At the r2SCAN+rVV10 level, polar orthorhombic (Pca21) HfO2 ((011) film at -3% biaxial strain, uniform polarization reversal through the tetragonal structure) (remark: not checked against measurements) shows a polarisation switching barrier of 68.3 meV per formula unit, a spontaneous polarization Ps (half the switched charge along c) of 59.9 μC/cm² and a Ps along the film normal of 43.6 μC/cm².
According to r²SCAN, Pca2₁ Hf0.5Zr0.5O2 with In on 3.12% and Ta on 3.12% of the cation sites (stress-free, one quasi-random Hf15Zr15InTaO64 cell, lowest unconstrained path found for polarization reversal in 32 formula units) (remark: not checked against measurements) has a polarisation switching barrier of 56.2 meV per formula unit.
According to DFT-LDA, polar orthorhombic HfO2 (space group 29) with cation-site Ba at 3.12% and compensating O vacancies on 1.56% of the O sublattice ((111) film at -1% biaxial strain, one quasi-random Hf31BaO63 cell, uniform polarization reversal through the tetragonal structure) (remark: not checked against measurements) has a polarisation switching barrier of 82.3 meV per formula unit, an energy difference between the reversed and initial states at fixed dopant positions of 60.9 meV per formula unit and a spontaneous polarization Ps (half the switched charge along c) of 53.6 μC/cm².
According to GGA-PBEsol, ferroelectric orthorhombic (Pca2_1) Hf0.5Zr0.5O2 with 1.56% uncompensated oxygen vacancies (per O site) (stress-free, one quasi-random Hf16Zr16O63 cell, uniform polarization reversal with the polar and spacer layers swapping roles) (remark: not checked against measurements) has a polarisation switching barrier of 58.8 meV per formula unit, an energy difference between the reversed and initial states at fixed dopant positions of 7.8 meV per formula unit and a spontaneous polarization Ps (half the switched charge along c) of 54.9 μC/cm².
According to GGA-PBEsol, w-Al0.75Sc0.25N:(Zn,O) with Zn substituting 8.33% of cations and O substituting 8.33% of anions (stress-free, one quasi-random Al32Sc12Zn4N44O4 cell, uniform polarization reversal through the layered hexagonal structure) (remark: not checked against measurements) has a polarisation switching barrier of 103.0 meV per formula unit and an energy difference between the reversed and initial states at fixed dopant positions of 21.6 meV per formula unit.
At the DFT-LDA level, polar Pca2₁ ZrO2 with cation-site Al and anion-site F fractions of 6.25% and 3.12% respectively (stress-free, one quasi-random Zr30Al2O62F2 cell, uniform polarization reversal through the tetragonal structure) (remark: not checked against measurements) shows a polarisation switching barrier of 41.8 meV per formula unit, an energy difference between the reversed and initial states at fixed dopant positions of 24.6 meV per formula unit and a spontaneous polarization Ps (half the switched charge along c) of 48.7 μC/cm².
According to DFT-LDA, Ca-V co-doped wurtzite AlN with 4.17% Ca and 2.08% V on the cation sites (stress-free, one quasi-random Al45Ca2VN48 cell, uniform polarization reversal through the layered hexagonal structure) (remark: not checked against measurements) has a polarisation switching barrier of 169.8 meV per formula unit, an energy difference between the reversed and initial states at fixed dopant positions of 0.8 meV per formula unit and a spontaneous polarization Ps (half the switched charge along c) of 132.8 μC/cm².
At the GGA-PBEsol level, wurtzite Al0.67Sc0.33N with Zn on 6.25% of the cation sites and compensating vacancies on 2.08% of the N sites (stress-free, one quasi-random Al29Sc16Zn3N47 cell, uniform polarization reversal through the layered hexagonal structure) (remark: not checked against measurements) shows a polarisation switching barrier of 63.1 meV per formula unit and an energy difference between the reversed and initial states at fixed dopant positions of 21.8 meV per formula unit.
At the r²SCAN level, Nb-doped polar orthorhombic (Pca2_1) ZrO2 with Nb on 12.5% of the cation sites and compensating vacancies on 3.12% of the cation sites (stress-free, one quasi-random Zr27Nb4O64 cell, lowest unconstrained path found for polarization reversal in 32 formula units) (remark: not checked against measurements) shows a polarisation switching barrier of 26.4 meV per formula unit.
According to HSE06 on r2SCAN+rVV10 geometries, polar orthorhombic (Pca21) Hf0.5Zr0.5O2 ((001) film at -1% biaxial strain, one quasi-random Hf16Zr16O64 cell, lowest unconstrained path found for polarization reversal in 32 formula units) (remark: not checked against measurements) has a polarisation switching barrier of 36.0 meV per formula unit.
According to GGA-PBEsol, Pca2_1 ZrO2:(Gd,Sc) with 6.25% Gd and 6.25% Sc on the cation sublattice and 3.12% charge-compensating V_O on the O sublattice (stress-free, one quasi-random Zr28Gd2Sc2O62 cell, uniform polarization reversal with oxygen crossing the cation planes, through Pbcm) (remark: not checked against measurements; a more distorted form of the stress-free polar phase is lower) has a polarisation switching barrier of 137.1 meV per formula unit, an energy difference between the reversed and initial states at fixed dopant positions of -2.4 meV per formula unit and a spontaneous polarization Ps (half the switched charge along c) of 69.8 μC/cm².
At the r²SCAN level, Ce-doped o-ZrO2 (Pca2₁) at 12.5% of the cation sites, with the dopants layered in successive adjacent cation planes perpendicular to a (stress-free, Zr28Ce4O64 cell, uniform polarization reversal with oxygen crossing the cation planes, through Pbcm) (remark: not checked against measurements) shows a polarisation switching barrier of 136.6 meV per formula unit, an energy difference between the reversed and initial states at fixed dopant positions of 0.0 meV per formula unit and a spontaneous polarization Ps (half the switched charge along c) of 69.8 μC/cm².